DFT results

When InTe2 (space group P-3m1, No. 164) (-0.5% biaxial strain in the (10-10) plane) is calculated with DFT (LDA), the density of states within about 0.2 eV of the Fermi level is 0.522 states/eV per atom, the mean Fermi velocity is 8.344 10⁵ m/s, the energy relative to the unstrained cell is 0.307 meV/atom and the mean in-plane stress, positive in tension is -0.345 GPa. We ran r2SCAN+D3(BJ) on tantalum disulfide (space group R-3m, No. 166) (-3% uniaxial strain along [11-20], other dimensions held) and found that its density of states within about 0.2 eV of the Fermi level is 0.462 states/eV per atom, its mean Fermi velocity is 5.669 10⁵ m/s, its energy relative to the unstrained cell is 10.42 meV/atom and its uniaxial stress, positive in tension is -5.747 GPa. When germanium carbide (space group P3m1, No. 156) (-3% biaxial strain in the (0001) plane, other dimensions held) is calculated with rev-vdW-DF2, the density of states within about 0.2 eV of the Fermi level is 0.181 states/eV per atom, the energy relative to the unstrained cell is 22.84 meV/atom and the mean in-plane stress, positive in tension is -10.36 GPa. We ran DFT (r2SCAN) on PdCo3SiGe3 (space group Cm) and found that its density of states within about 0.2 eV of the Fermi level is 0.527 states/eV per atom. We ran hybrid DFT (HSE06) on Ni6AgAu (space group P4/mmm) (spins ferromagnetic) (remark: doubtful: the cell isn't fully relaxed) and found that its density of states within about 0.2 eV of the Fermi level is 0.359 states/eV per atom, its spin polarisation near the Fermi level is -45.40 % and its largest spin moment on one atom is 1.242 μB. We ran DFT (r2SCAN) on CoNi4Cu2 (space group C2/m, No. 12) and found that its density of states within about 0.2 eV of the Fermi level is 0.896 states/eV per atom, its spin polarisation near the Fermi level is -66.07 %, its shear modulus (Hill average) is 84.22 GPa, its Young's modulus (Hill average) is 221.6 GPa, its largest spin moment on one atom is 2.033 μB and its Poisson's ratio (Hill average) is 0.316. When neodymium tritelluride (space group Cmcm, No. 63) is calculated with rev-vdW-DF2, the density of states within about 0.2 eV of the Fermi level is 0.740 states/eV per atom, the spin polarisation near the Fermi level is 61.99 % and the largest spin moment on one atom is 2.974 μB. When Zn3PbTe4 (space group Pm-3m, No. 221) is calculated with DFT (r2SCAN), the density of states within about 0.2 eV of the Fermi level is 0.231 states/eV per atom. When TiIrCuIn (space group F-43m, No. 216) is calculated with DFT (PBEsol), the density of states within about 0.2 eV of the Fermi level is 0.855 states/eV per atom and the mean Fermi velocity is 2.849 10⁵ m/s. We ran DFT (PBEsol) on TaW4V4 (space group I4/mmm, No. 139) and found that its density of states within about 0.2 eV of the Fermi level is 0.971 states/eV per atom, its shear modulus (Hill average) is 66.34 GPa, its Young's modulus (Hill average) is 182.9 GPa, its elastic constant C11 is 376.8 GPa, its elastic constant C12 is 186.6 GPa and its elastic constant C13 is 189.8 GPa. When Ge2Ga2S5 (space group P-3m1, No. 164) (-2.4% biaxial strain in the (0001) plane) is calculated with TASK, the density of states within about 0.2 eV of the Fermi level is 0.109 states/eV per atom. We ran DFT (r2SCAN) on silver(II) fluoride (space group Cmce, No. 64) (+1% biaxial strain in the (010) plane) and found that its density of states within about 0.2 eV of the Fermi level is 0.530 states/eV per atom. We ran DFT (LDA) on VSn2SSe5 (space group P3m1) and found that its density of states within about 0.2 eV of the Fermi level is 0.389 states/eV per atom, its spin polarisation near the Fermi level is 69.10 % and its largest spin moment on one atom is 1.366 μB. We ran WC on HfTaVN3 (space group P3m1) and found that its density of states within about 0.2 eV of the Fermi level is 0.572 states/eV per atom. We ran DFT (LDA) on LaFe2Pb (space group P63/mmc) and found that its density of states within about 0.2 eV of the Fermi level is 0.976 states/eV per atom, its spin polarisation near the Fermi level is -19.99 %, its shear modulus (Hill average) is 26.30 GPa, its Young's modulus (Hill average) is 71.59 GPa, its elastic constant C11 is 157.1 GPa and its elastic constant C12 is 124.4 GPa. We ran DFT (PBEsol) on FeRu3 (space group I4/mmm) (remark: not the ground state) and found that its density of states within about 0.2 eV of the Fermi level is 1.232 states/eV per atom, its mean Fermi velocity is 4.355 10⁵ m/s, its spin polarisation near the Fermi level is -5.58 %, its shear modulus (Hill average) is 173.2 GPa, its Young's modulus (Hill average) is 429.4 GPa and its elastic constant C11 is 454.4 GPa.